## potassium nonahydridorhenate (P-62m, No. 189)
r2SCAN results
n (E ⊥ c): 1.641
n (E ∥ c): 1.637

## Al2Si2O5(OH)4 (P1, No. 1)
r2SCAN and r2SCAN+rVV10 results
n for E ∥ (θ = 87° from z, φ = −148° from x): 1.564
n for E ∥ (θ = 82° from z, φ = −58° from x): 1.570
n for E ∥ (θ = 9° from z, φ = 100° from x): 1.579

## La3CuSiSe7 (P63, No. 173)
r2SCAN and r2SCAN+rVV10 results
n (E ⊥ c): 2.772
n (E ∥ c): 2.711

## Li3AlSiO5 (Pna21)
r2SCAN results
n (E ∥ a): 1.605
n_b: 1.604
n (E ∥ c): 1.624